formula; symmetry; method; remark; result
LuNiO2; P63/mcm; r2SCAN+U; the magnetic order is undecided; "largest atomic moment 1.06 μB; magnetisation 0.20 T; lead of parallel spins over the best other order 0.0 meV per magnetic atom"
YMo3(BO3)4; R32; r2SCAN+U; -; "shear modulus 48 GPa; Young's modulus 132 GPa"